HSE predicts that the complex formed by a substitutional chlorine impurity at the oxygen site and a substitutional zirconium impurity at the aluminum site in α-Al₂O₃ (energetically preferred configuration in each charge state) (remark: the supercell may bias an open shell's anisotropy; not checked against measurements) has a sensitivity of the defect formation energy to biaxial tensile strain in the (001) plane, charge state +1, electron chemical potential at the VBM of -542 meV/%, a rate of change of the formation energy with uniaxial-stress tensile strain along [100], q = +1, Fermi energy at the valence band edge, lowest value over orientations of -217 meV/% and a max. dE_f/dε over orientations (uniaxial stress ∥ [100], tensile ε > 0, q = +1, EF = E_VBM) of -173 meV/%.
r²SCAN predicts that the complex formed by a substitutional carbon impurity at the oxygen site and a substitutional calcium impurity at the hafnium site in monoclinic HfO₂ (energetically preferred configuration in each charge state) (remark: the supercell may bias an open shell's anisotropy; not checked against measurements) has a dE_f/dε for biaxial strain in the (001) plane, tension positive, q = 0 of -185 meV/% and a formation energy change per unit tensile strain under [100] uniaxial stress, defect charge 0 of -133 meV/%.
HSE gives the complex formed by a substitutional iron impurity at the gallium site and a substitutional zinc impurity at the gallium site in monoclinic Ga₂O₃ (energetically preferred configuration in each charge state) (remark: the supercell may bias an open shell's anisotropy; not checked against measurements) a sensitivity of the defect formation energy to biaxial tensile strain in the (001) plane, charge state -1, electron chemical potential at the VBM of -77 meV/% and a strain derivative of the defect formation energy under uniaxial tension along [100], charge state -1, Fermi level at the VBM of -20 meV/%.
DD-r²SCAN gives the complex formed by a substitutional carbon impurity at the silicon site and a substitutional gallium impurity at the silicon site in alpha-quartz SiO₂ (energetically preferred configuration in each charge state) (remark: the supercell may bias an open shell's anisotropy; not checked against measurements) a dE_f/dε for biaxial strain in the (001) plane, tension positive, q = 0 of 7 meV/%, a lowest slope of formation energy vs. tensile strain among defect orientations, uniaxial stress along [100], charge 0 of -37 meV/% and a dE_f/dε for uniaxial stress ∥ [100] (ε > 0 in tension, q = 0, max. over orientations) of 79 meV/%.